First-principles data

adsorbed H2 + adsorbed F → adsorbed HF + adsorbed H over W(110) / rev-vdW-DF2 / length of the breaking H-H bond at the TS: 1.17 Å / hydrogen-fluorine distance in the activated complex (bond being formed): 1.08 Å / magnitude of the imaginary vibrational wavenumber at the saddle point, slab kept rigid: 336 cm^-1 / net Bader charge of the adsorbate at the transition state: -0.58 e / zero-point energy correction to the forward activation energy: -0.01 eV
the gas-phase reaction PdCl2(cod) → PdCl2 + cod, cod: 1,5-cyclooctadiene / a collision-limit estimate on CCSD(T)//PBE0-D3(BJ) (remark: not checked against measurements; spin-orbit coupling is treated only roughly; a large T1 diagnostic) / upper bound on log10(k∞/s⁻¹) at 200 °C: -13.8 / upper bound on log10(k∞/s⁻¹) at 300 °C: -8.0 / upper bound on log10(k∞/s⁻¹) at 400 °C: -3.9
R-type MoSe2 homobilayer with AbA BcB stacking, compressed along the stacking direction at 1 GPa, stacking written bottom first, anions in caps / rev-vdW-DF2 (remark: not checked against measurements; sensitive to the choice of valence shells) / vdW gap d_vdW (atomic plane to atomic plane): 3.037 Å
In-Ga-O in the amorphous phase (In:Ga at. ratio 1:2), Ga atom (bonded to 4 O; 3.84 Å from the defect) at an O vacancy holding one H (charge -1; as H on metal; the missing O was bonded to 4 In; nearest metals In at 2.0 Å, In at 2.1 Å, In at 2.2 Å, In at 2.8 Å and Ga at 3.3 Å) / r2SCAN meta-GGA (remark: such values missed their lab check; a learned potential made the glass; metals trap two of the electrons, and in HSE06 such forms are almost never as stable as charge +1) / ⁷¹Ga C_Q: 18.1 MHz / EFG asymmetry parameter η: 0.60
Co(CH2CHCH2)(CO)3* + H* -> Co(CO)3* + CH3CHCH2* on Al/Co-terminated CoAl (110) / rev-vdW-DF2 (remark: this method puts whole depositions too far uphill) / reaction energy for separately adsorbed reactants and products: -2.85 eV
amorphous multicomponent oxide with In, Ga and Zn cations in a mole ratio of 1:4:1, O atom (neighbours Ga at 1.78 Å (which has 3 O), Ga at 1.90 Å (5 O), In at 2.20 Å (5 O); 2.95 Å from the defect) at an O vacancy (charge +1; the missing O was bonded to 1 In and 2 Ga; nearest metals Ga at 1.5 Å, Ga at 1.8 Å, In at 2.2 Å, Ga at 3.4 Å and In at 3.4 Å) / LAK on r2SCAN geometries (remark: a learned potential made the glass; this form is never the stable one in HSE06) / site-projected s spin magnetisation (PAW sphere): 0.004 electrons / atomic p spin population (PAW sphere): 0.076 electrons
quartz (silica) in P3221, Ce substitutional on Si / G₀W₀@r2SCAN + r2SCAN relaxation energies (remark: less sure for a partly filled d or f shell; the carriers may be the host's own; a charge may not be stable; the host's gap may be too narrow; not converged with the cell's size; not checked against measurements) / (+/0) charge transition level above the VBM: 1.18 eV
ZnF2/Rh(111) / optB88-vdW//rev-vdW-DF2 (remark: the same calculation in rev-vdW-DF2 missed its lab check on binding energies; some starts fell apart, so it may be short-lived) / Gibbs adsorption energy within the harmonic approximation at 200 °C and 10 Pa: -0.31 eV / Gibbs adsorption energy within the harmonic approximation at 300 °C and 10 Pa: -0.10 eV / Gibbs adsorption energy within the harmonic approximation at 400 °C and 10 Pa: 0.11 eV
an O vacancy holding one H in amorphous Ga-Zn oxide (Ga:Zn = 1:1), mean over sites / r2SCAN meta-GGA (remark: a learned potential made the glass; not checked against measurements) / insertion energy per H into the vacancy from H2 gas, empty charge state 0, filled charge state +1, E_F = CBM (negative means favourable): -0.16 eV / insertion energy per H into the vacancy from H2 gas, empty charge state +2, filled charge state +1, E_F = CBM (negative means favourable): -0.92 eV
gaseous Rh(tfac)3, tfac: trifluoroacetylacetonato / PBE0-D3(BJ) / molecular dipole moment: 3.83 D / E_HOMO: -7.04 eV / calculated HOMO-LUMO energy gap: 4.97 eV / zero-point vibrational energy: 718.9 kJ mol⁻¹ / standard molar entropy S°_m(298 K): 818 J/(mol K) / calculated harmonic wavenumber of the strongest IR absorption band: 1670 cm^-1
amorphous AlF3, top Al atom (originally bonded to 5 F) carrying 1 hfac (the surface has 1 F fewer), 1.39 nm² cell / r2SCAN+rVV10 (remark: one site of one small amorphous model) / Bader charge q of the aluminum atom: 2.64 e / total Bader charge of the ligands: -0.86 e / displacement of the Al atom toward the vacuum: 0.07 Å / shortest Al–surface bond length: 1.80 Å / no. of Al-surface bonds left: 4
CH3F on the bare p(2×2)-reconstructed Si(100) surface with buckled dimers, adsorbed as the whole molecule, 0.85 per square nanometre / RPBE-D3//r2SCAN+rVV10 (remark: the same calculation in r2SCAN+rVV10 missed its lab check) / E_slab+ads − E_slab − E_ads,free: -0.23 eV